crystal  symmetry  method  theoretical electronic band gap [eV]
CuInBr4  I-4  GGA-PBEsol  1.13